Crystal & Symmetry & System & Theory & Remark & Defect formation energy [eV] \\
\hline
triclinic Al4Nb2Ni3Ru3 & P1 & neutral Nb-on-Ru antisite (Nb_Ru) (site 1 of 3), vs. pure elements, 36 atoms/cell & GGA-PBEsol & doubtful: it relaxed to a cell whose proportions differ from the given one's by over 8% & 1.02 \\
monoclinic Hf3S7SeZr & Pm & neutral S vacancy (V_S) (site 1 of 7), vs. pure elements, 24 atoms/cell & r2SCAN+rVV10 & doubtful & 4.63 \\
La5Rh2Bi & Fmmm & neutral Bi interstitial, 32-atom cell, from the pure elements & GGA-PBEsol & - & -0.36 \\
tetragonal Nb6RhW & I4/mmm & neutral W vacancy (V_W), vs. pure elements, 32 atoms/cell & BEEF-vdW & doubtful: it includes the strain energy of another functional's geometry & 2.23 \\
hexagonal CNNbTi & P-6m2 & neutral Nb vacancy (V_Nb) (next to 4 C and 1 N), vs. pure elements, 36 atoms/cell & r²SCAN & - & 4.26 \\
monoclinic Ca4Mg & Cc & neutral Mg vacancy (V_Mg), supercell size: 30 atoms, chemical potential limit: Ca-rich & PET-OMat-S (machine-learned potential) & - & 0.57 \\
tetragonal Pt2RhY & P4/mmm & neutral Pt vacancy (V_Pt), vs. pure elements, 32 atoms/cell & GGA-PBEsol & - & 2.15 \\
Hf3C2N & P-3m1 & neutral N vacancy, 54-atom cell, from the pure elements & PET-MAD-S 1.6 (machine-learned potential) & - & 3.87 \\